Simulation summary

hydroxylated α-Al$_{2}$O$_{3}$(1$\bar{1}$02) (terminal OH: 4.1 per nm², bridging OH: 4.1 per nm²), ordered monolayer of the aminosilane C22H49NSi (O-H* + R-SiMe2(NMe2) → O-SiMe2R* + HNMe2, R = octadecyl)
functional: r2SCAN+rVV10 on rev-vdW-DF2 geometries
remark: not checked against measurements; a small difference, which magnifies errors
grafting energy per additional molecule between grafting densities of 2.05 and 2.74 nm⁻² (negative = favourable): -1.4 eV

pristine TiN(100), ordered monolayer of the alkyne C8H6 (R-C≡CH → RCC* + ½ H2, R = phenyl)
functional: BEEF-vdW on rev-vdW-DF2 geometries
remark: not checked against measurements; a small difference, which magnifies errors
grafting energy per additional molecule between grafting densities of 3.20 and 3.74 nm⁻² (negative = favourable): -0.5 eV
grafting energy per additional molecule between grafting densities of 3.74 and 4.48 nm⁻² (negative = favourable): -0.8 eV